DFT results

Compound  Space group  System  Theory  Remark  Result
Zn2OS  I-42d  (110) surface, 3.5 Å film  HSE06 hybrid DFT  -  electron affinity 3.11 eV
Au3Ag2In  P2/m  (001) surface, 19.2 Å film  HSE06 hybrid DFT  doubtful: it includes the strain energy of another functional's geometry  surface energy 0.73 J/m2
Y₂Co₄Si₃P  #99  -  DFT (PBEsol)  doubtful: the average over energy may be far from the value at the Fermi level itself, and can even change the other way  spin polarisation near the Fermi level 6.32 %
SrPd2Sb  Pnma  (100) surface, 11.6 Å film  r2SCAN+SOC  -  density of states within about 0.2 eV of the Fermi level 0.546 states/eV per atom
Y₃AsTe₂  #164  substitutional zirconium on the yttrium site (next to 3 As and 3 Te), 1 out of 12  DFT-LDA  doubtful: it includes the strain energy of another functional's geometry  substitution energy 1.45 eV
Ga₃BN₂As₂  #8  neutral gallium vacancy defect (site 2 of 3), 32-atom supercell, elemental reference states  HSE06 hybrid DFT  doubtful: it includes the strain energy of another functional's geometry  formation energy 3.16 eV
ScSe₂  #12  (001) facet, film 15.7 angstroms in thickness  DFT (PBEsol)  -  calculated smallest direct gap 0.928 eV
CuZnBi  #216  neutral zinc-on-bismuth antisite, supercell of 24 atoms  DFT-LDA  -  density of states within about 0.4 eV of the Fermi level 0.351 states/eV per atom
Mo₃GeSi₅  #44  (110) facet, film 12.2 angstroms in thickness  HSE06 hybrid DFT  -  density of states within about 0.2 eV of the Fermi level 0.129 states/eV per atom
Hf₃CuGa₃  #12  substitutional zirconium on the hafnium site (9-fold site), 1 out of 18  SevenNet-0 (machine-learned potential)  -  substitution energy -0.20 eV
NbO (niobium monoxide)  #221  -  PBEsol+DMFT  -  largest lasting moment of a d shell in the paramagnet 0.127 μB; largest instantaneous moment of a d shell 1.581 μB
Rb₃CrH₆  #225  (110) facet, film 9.3 angstroms in thickness  r2SCAN+rVV10  -  calculated band gap 2.19 eV